First-principles data

KCN (potassium cyanide) (R3m) (P = 5 GPa) was studied in TPSS, where its CBM effective mass equals 0.83 m0.